Relaxed structures from a DFT study of atomic I adsorbed on Si-terminated tetragonal WSi2(112) precovered with 14.5 Si per nm²

They can include metastable forms and reference structures, such as a clean host or a free molecule. Learned potentials proposed many of the starting structures, and made any amorphous part.

A slab (ISi78W24), relaxed in rev-vdW-DF2 with the first 48 atoms held:
103
Lattice="12.8777 0 0 -3.2607 9.6582 0 0 0 27.5" pbc="T T F"
Si 3.079 3.092 6
Si 9.518 3.092 6
Si -0.154 6.311 6
Si 6.285 6.311 6
Si 3.051 9.531 6
Si 9.49 9.531 6
Si 5.51 2.3 6.67
Si 11.949 2.3 6.67
Si 2.276 5.519 6.67
Si 8.715 5.519 6.67
Si -0.957 8.739 6.67
Si 5.482 8.739 6.67
W 1.479 1.485 7.322
W 7.918 1.485 7.322
W 4.685 4.705 7.322
W 11.124 4.705 7.322
W 1.451 7.924 7.322
W 7.89 7.924 7.322
Si 3.887 0.671 7.973
Si 10.326 0.671 7.973
Si 0.654 3.89 7.973
Si 7.093 3.89 7.973
Si 3.86 7.109 7.973
Si 10.299 7.109 7.973
Si 3.085 3.098 8.643
Si 9.524 3.098 8.643
Si -0.148 6.317 8.643
Si 6.29 6.317 8.643
Si 3.057 9.537 8.643
Si 9.496 9.537 8.643
W 5.493 2.283 9.294
W 11.932 2.283 9.294
W 2.26 5.503 9.294
W 8.699 5.503 9.294
W -0.973 8.722 9.294
W 5.465 8.722 9.294
Si 1.462 1.468 9.946
Si 7.901 1.468 9.946
Si 4.668 4.688 9.946
Si 11.107 4.688 9.946
Si 1.435 7.907 9.946
Si 7.874 7.907 9.946
Si 3.893 0.676 10.616
Si 10.332 0.676 10.616
Si 0.66 3.896 10.616
Si 7.099 3.896 10.616
Si 3.866 7.115 10.616
Si 10.304 7.115 10.616
W 9.486 9.534 11.238
W 3.087 3.092 11.329
W 9.515 3.083 11.26
W -0.162 6.327 11.292
W 6.284 6.314 11.331
W 3.041 9.514 11.307
Si 5.505 2.255 11.893
Si 11.92 2.289 11.902
Si 2.264 5.5 11.926
Si 8.714 5.501 11.888
Si -1.029 8.743 11.929
Si 5.47 8.711 11.918
Si 1.441 1.472 12.581
Si 4.692 4.709 12.628
Si 7.948 8 12.557
Si 7.928 1.457 12.675
Si 11.101 4.686 12.651
Si 1.427 7.935 12.675
W 10.355 0.696 13.231
W 0.648 3.932 13.209
W 7.137 3.862 13.19
W 3.861 0.699 13.268
W 3.848 7.115 13.313
W 10.301 7.097 13.265
Si 9.565 3.117 13.85
Si -0.226 6.287 13.836
Si 6.332 6.231 13.927
Si 3.008 9.506 13.929
Si 2.96 3.054 13.972
Si -0.486 1.838 14.391
Si 5.44 2.541 14.482
Si 8.681 5.514 14.482
Si -1.023 8.71 14.537
Si 5.373 9.065 14.488
Si 2.008 5.842 14.587
Si 8.777 8.706 14.797
Si 2.7 1.282 15.635
Si -0.554 4.053 15.611
Si 4.802 5.983 15.703
Si 9.669 1.451 15.795
Si 7.771 3.266 15.789
Si 10.802 5.979 15.805
Si 4.916 0.38 15.996
Si 3.851 3.816 16.143
Si 7.19 7.219 16.058
Si 3.497 7.912 16.068
Si 0.424 0.596 16.171
Si -0.572 7.676 16.642
Si 1.587 4.538 16.71
Si 5.694 2.462 16.95
Si 8.631 5.372 16.912
Si 5.556 8.948 16.889
Si 11.675 2.191 17.018
Si 1.593 6.813 16.988
I -1.352 8.659 18.836

A slab (ISi78W24), relaxed in rev-vdW-DF2 with the first 48 atoms held:
103
Lattice="12.8777 0 0 -3.2607 9.6582 0 0 0 27.5" pbc="T T F"
Si 3.079 3.092 6
Si 9.518 3.092 6
Si -0.154 6.311 6
Si 6.285 6.311 6
Si 3.051 9.531 6
Si 9.49 9.531 6
Si 5.51 2.3 6.67
Si 11.949 2.3 6.67
Si 2.276 5.519 6.67
Si 8.715 5.519 6.67
Si -0.957 8.739 6.67
Si 5.482 8.739 6.67
W 1.479 1.485 7.322
W 7.918 1.485 7.322
W 4.685 4.705 7.322
W 11.124 4.705 7.322
W 1.451 7.924 7.322
W 7.89 7.924 7.322
Si 3.887 0.671 7.973
Si 10.326 0.671 7.973
Si 0.654 3.89 7.973
Si 7.093 3.89 7.973
Si 3.86 7.109 7.973
Si 10.299 7.109 7.973
Si 3.085 3.098 8.643
Si 9.524 3.098 8.643
Si -0.148 6.317 8.643
Si 6.29 6.317 8.643
Si 3.057 9.537 8.643
Si 9.496 9.537 8.643
W 5.493 2.283 9.294
W 11.932 2.283 9.294
W 2.26 5.503 9.294
W 8.699 5.503 9.294
W -0.973 8.722 9.294
W 5.465 8.722 9.294
Si 1.462 1.468 9.946
Si 7.901 1.468 9.946
Si 4.668 4.688 9.946
Si 11.107 4.688 9.946
Si 1.435 7.907 9.946
Si 7.874 7.907 9.946
Si 3.893 0.676 10.616
Si 10.332 0.676 10.616
Si 0.66 3.896 10.616
Si 7.099 3.896 10.616
Si 3.866 7.115 10.616
Si 10.304 7.115 10.616
W 9.49 9.532 11.227
W 3.08 3.09 11.325
W 9.515 3.08 11.258
W -0.153 6.325 11.277
W 6.284 6.319 11.323
W 3.041 9.52 11.319
Si 5.507 2.26 11.906
Si 11.927 2.279 11.909
Si 2.259 5.504 11.915
Si 8.721 5.503 11.883
Si -1.026 8.748 11.932
Si 5.469 8.717 11.917
Si 1.439 1.464 12.618
Si 4.693 4.711 12.635
Si 11.107 4.677 12.649
Si 7.959 7.995 12.56
Si 7.916 1.459 12.708
Si 1.429 7.935 12.7
W 10.369 0.701 13.221
W 0.648 3.912 13.188
W 7.142 3.884 13.188
W 10.322 7.094 13.22
W 3.867 0.71 13.286
W 3.861 7.116 13.319
Si 9.571 3.119 13.849
Si -0.192 6.266 13.831
Si 6.369 6.255 13.916
Si 2.974 3.154 13.984
Si 3.01 9.531 13.973
Si -0.514 1.867 14.455
Si 5.398 2.638 14.491
Si 8.749 5.508 14.477
Si 2.116 5.671 14.547
Si -0.867 8.581 14.522
Si 5.404 9.043 14.481
Si 8.889 8.799 14.724
Si 2.648 1.368 15.6
Si -0.347 4.238 15.697
Si 4.87 5.941 15.7
Si 9.71 1.479 15.802
Si 7.78 3.288 15.794
Si -2.047 6.095 15.81
Si 4.791 0.43 16.035
Si 7.266 7.254 16.006
Si 3.623 7.858 16.065
Si 0.534 0.48 16.344
Si 3.724 3.898 16.3
Si 1.628 5.24 16.83
Si 11.79 2.237 16.908
Si 5.654 2.497 16.921
Si 8.66 5.395 16.902
Si -1.05 8.107 16.857
Si 5.641 8.956 16.889
Si 1.425 7.743 17.125
I 2.118 8.576 19.392
